Calculated properties

rev-vdW-DF2 run on rock-salt titanium monocarbide (remark: not checked against measurements) finished: enthalpy of formation at 298 K (harmonic approximation) = -0.958 eV per atom
BEEF-vdW on rescaled rev-vdW-DF2 geometries run on As substituting for one Si atom at a depth of 4.1 Å in Si-terminated NbSi₂(10-12) (remark: the same calculation in rev-vdW-DF2 missed its lab check on pure metals) finished: energy change on replacing one silicon atom with arsenic drawn from gaseous AsH₃ less 3/2 H₂, the removed atom going to solid silicon = -0.34 eV